Calculated properties

Ge7SSe5Te (R3m, rhombohedral) by DFT-PBEsol => electron effective mass m* 0.13 m₀
CdBe3S3Se (Pmm2, orthorhombic), uniaxial strain ∥ [100]: -3% by MACE-MPA-0 (machine-learned potential) => strain energy per atom 5.521 meV per atom, applied uniaxial stress (σ > 0 for tension) -3.373 GPa